crystal & system & method & remark & binding energy E$_b$ of the yttrium 3d5/2 level with respect to the vacuum level on a scale anchored to one measured peak [eV] \\
\hline
bixbyite-type Y$_2$O$_3$(111) fluorinated to 9.3 F atoms/nm² & surface Y atom (bonded to 4 O and 3 F; 1.3 Å below the surface's top heavy atom; one of 8 alike) & r2SCAN ΔSCF on r2SCAN+rVV10 geometries & its lab check passed, but had no case like this; one of several forms of this termination; its calibration, in a metal, may not carry over; less sure for a transition metal in a compound & 161.88 \\